First-principles data

Compound; Space group; System; Functional; Result
Sr₂ZnMoO₆; I4/m, no. 87; -; r2SCAN; ε_elec from r2SCAN 4.83
Zn2PN3; Cmc21; -; r2SCAN+rVV10; K0 200 GPa
Ni₄Au₂Si₇; P4̄m2, no. 115; (001) surface, spin-paired calculation; r2SCAN; workfunction 4.9 eV
AlO(OH); Cmc21; (010) surface; r2SCAN+rVV10; E_vac − E_VBM 6.0 eV